ωB97M-V//ωB97X-D3(BJ) run on the gas-phase dissociation LaCl3(NH3)⁺ → LaCl3 + NH3⁺ (remark: not checked against measurements) finished: energy of dissociation at 0 K = 1.59 eV
ωB97M-V//ωB97X-D3(BJ) run on the gas-phase dissociation InHI2⁺ → InI2 + H⁺ (remark: not checked against measurements) finished: energy of dissociation at 0 K = 7.09 eV
ωB97M-V//ωB97X-D3(BJ) run on cleavage of free SnH₂(SiH₃)⁺ into SnH(SiH₃) and H with the charge retained on the H fragment (remark: not checked against measurements) finished: energy of dissociation at 0 K = 8.46 eV
ωB97M-V//ωB97X-D3(BJ) run on the gas-phase dissociation SnMe2(OMe)2⁺ → SnMe2(OMe) + OCH3⁺ (rearranged) (remark: not checked against measurements) finished: energy of dissociation at 0 K = 1.90 eV
ωB97M-V//ωB97X-D3(BJ) run on the gas-phase dissociation AsCl2(SMe)⁻ → AsCl2⁻ + SMe (remark: not checked against measurements; a ground state's spin is unsure) finished: energy of dissociation at 0 K = 2.30 eV
ωB97M-V//ωB97X-D3(BJ) run on gas-phase dissociation Si(OH)2(OMe)⁻ → Si(OH)2 + OCH3⁻ (remark: not checked against measurements) finished: energy of dissociation at 0 K = 2.64 eV
ωB97M-V//ωB97X-D3(BJ) run on gas-phase dissociation CrO2H(OiPr)⁻ → CrO2H⁻ + OiPr (remark: not checked against measurements; the double hybrid and the other functionals disagree) finished: energy of dissociation at 0 K = 3.12 eV
ωB97M-V//ωB97X-D3(BJ) run on gas-phase dissociation AlMe2(NHMe)⁻ → AlMe2⁻ + NHMe (remark: not checked against measurements; the ion is at best metastable) finished: energy of dissociation at 0 K = 3.10 eV
ωB97M-V//ωB97X-D3(BJ) run on the gas-phase dissociation SiBr(NMe2)⁻ → SiBr⁻ + NMe2 (remark: not checked against measurements) finished: energy of dissociation at 0 K = 3.13 eV
ωB97M-V//ωB97X-D3(BJ) run on gas-phase dissociation CF3CF2CH3⁻ (much stretched) → CH3CFCF3 + F⁻, parent molecule: 1,1,1,2,2-pentafluoropropane (remark: not checked against measurements; the ion is at best metastable) finished: energy of dissociation at 0 K = 0.85 eV
ωB97M-V//ωB97X-D3(BJ) run on gas-phase dissociation GaEtCl2⁺ → GaCl2 + C2H5⁺ (remark: not checked against measurements) finished: energy of dissociation at 0 K = 1.33 eV
ωB97M-V//ωB97X-D3(BJ) run on gas-phase dissociation WO2(OiPr)2⁺ → WO(OiPr)2 + O⁺ (remark: not checked against measurements) finished: energy of dissociation at 0 K = 10.84 eV
ωB97M-V//ωB97X-D3(BJ) run on the gas-phase dissociation SeH(NEtMe)⁺ → SeH + NEtMe⁺ (rearranged) (remark: not checked against measurements; the ion is at best metastable) finished: energy of dissociation at 0 K = -0.45 eV
ωB97M-V//ωB97X-D3(BJ) run on the gas-phase dissociation SiF3(O2CH)⁺ → SiF2(O2CH) + F⁺ (remark: not checked against measurements) finished: energy of dissociation at 0 K = 12.95 eV
ωB97M-V//ωB97X-D3(BJ) run on reaction O₂CH⁺(g, rearranged) → CO₂⁺(g) + H(g), parent molecule: the neutral radical of the formato ligand (remark: not checked against measurements) finished: energy of dissociation at 0 K = 5.69 eV
ωB97M-V//ωB97X-D3(BJ) run on reaction CoH⁺(g) → Co⁺(g) + H(g) (remark: not checked against measurements; the double hybrid and the other functionals disagree) finished: energy of dissociation at 0 K = 2.01 eV
ωB97M-V//ωB97X-D3(BJ) run on cleavage of free CClI⁺ into CI and Cl with the charge retained on the Cl fragment (remark: not checked against measurements) finished: energy of dissociation at 0 K = 7.86 eV
ωB97M-V//ωB97X-D3(BJ) run on gas-phase dissociation PbMe4⁻ → PbMe3 + CH3⁻ (remark: not checked against measurements; the ion is at best metastable) finished: energy of dissociation at 0 K = 2.02 eV
ωB97M-V//ωB97X-D3(BJ) run on cleavage of free NbOCl₃⁺ into NbOCl₂ and Cl with the charge retained on the Cl fragment (remark: not checked against measurements) finished: energy of dissociation at 0 K = 5.74 eV
ωB97M-V//ωB97X-D3(BJ) run on gas-phase elimination of an atomic chlorine anion from GeH₂Cl₂⁻ to leave GeH₂Cl (remark: not checked against measurements) finished: energy of dissociation at 0 K = 1.46 eV
ωB97M-V//ωB97X-D3(BJ) run on gas-phase dissociation GaH2(NEtMe)⁺ → GaH2 + NEtMe⁺ (rearranged) (remark: not checked against measurements) finished: energy of dissociation at 0 K = 0.78 eV
ωB97M-V//ωB97X-D3(BJ) run on gas-phase dissociation AlMe3(CO)⁺ → AlMe2(CO)⁺ + CH3 (remark: not checked against measurements) finished: energy of dissociation at 0 K = 0.65 eV
ωB97M-V//ωB97X-D3(BJ) run on the gas-phase dissociation MoO2F⁻ → MoOF + O⁻ (remark: not checked against measurements) finished: energy of dissociation at 0 K = 6.96 eV
ωB97M-V//ωB97X-D3(BJ) run on removal of one neutral fluorine atom from gaseous MoF₃Cl⁻ to leave MoF₂Cl⁻ (remark: not checked against measurements) finished: energy of dissociation at 0 K = 5.36 eV
ωB97M-V//ωB97X-D3(BJ) run on gas-phase dissociation Zn(Me-amd)2⁺ → Zn(Me-amd)⁺ + Me-amd, Me-amd: N,N'-dimethylacetamidinato (remark: not checked against measurements) finished: energy of dissociation at 0 K = 3.30 eV
ωB97M-V//ωB97X-D3(BJ) run on gas-phase dissociation SnMe2(OH)⁻ → SnMe2 + OH⁻ (remark: not checked against measurements) finished: energy of dissociation at 0 K = 2.98 eV
ωB97M-V//ωB97X-D3(BJ) run on gas-phase elimination of an atomic chlorine anion from HfH₂Cl₂⁻ to leave HfH₂Cl (remark: not checked against measurements) finished: energy of dissociation at 0 K = 2.84 eV
ωB97M-V//ωB97X-D3(BJ) run on gas-phase dissociation SiH2(OEt)2⁺ → SiH2(OEt) + OEt⁺ (rearranged) (remark: not checked against measurements) finished: energy of dissociation at 0 K = 1.66 eV
ωB97M-V//ωB97X-D3(BJ) run on NH₂ neutral loss (SiCl(NH₂)⁻ → SiCl⁻, gas phase) (remark: not checked against measurements) finished: energy of dissociation at 0 K = 3.53 eV
ωB97M-V//ωB97X-D3(BJ) run on the gas-phase dissociation SbOF⁻ → SbO + F⁻ (remark: not checked against measurements) finished: energy of dissociation at 0 K = 3.00 eV
ωB97M-V//ωB97X-D3(BJ) run on removal of one neutral bromine atom from gaseous WClBr₂⁻ to leave WClBr⁻ (remark: not checked against measurements; a ground state's spin is unsure) finished: energy of dissociation at 0 K = 3.89 eV
ωB97M-V//ωB97X-D3(BJ) run on gas-phase dissociation ZnPh⁺ → Zn⁺ + Ph (remark: not checked against measurements) finished: energy of dissociation at 0 K = 3.36 eV